{"compound": "BaIn₂Te₄(101) surface", "space_group": "No. 125", "system": "13.6 Å thick film", "method": "DFT (r2SCAN)", "ionization potential [eV]": 5.44}
{"compound": "NaCdAs", "space_group": "F-43m", "system": "(110) surface, 9.2 Å film", "method": "DFT (PBEsol)", "ionization potential [eV]": 3.57}
{"compound": "CBiO₃", "system": "2D sheet", "method": "hybrid DFT (HSE06)", "ionization potential [eV]": 5.92}
{"compound": "scandium tantalate(100) surface", "space_group": "No. 31", "system": "3.9 Å thick film", "method": "DFT (PBEsol)", "ionization potential [eV]": 7.64}
{"compound": "FrK₂H₃(112̄0) surface", "space_group": "No. 164", "system": "8.3 Å thick film", "method": "hybrid DFT (HSE06)", "ionization potential [eV]": 3.85}
{"compound": "BaAg₂SnS₂Se₂(100) surface", "space_group": "No. 5", "system": "8.2 Å thick film", "method": "hybrid DFT (HSE06)", "ionization potential [eV]": 5.79}
{"compound": "CdI2-type SiS2", "space_group": "P-3m1", "system": "sheet, 3 layers", "method": "r²SCAN+rVV10", "ionization potential [eV]": 6.75}
{"compound": "Li₂ZnSiS₄(100) surface", "space_group": "No. 82", "system": "8.3 Å thick film", "method": "DFT (r2SCAN)", "ionization potential [eV]": 6.46}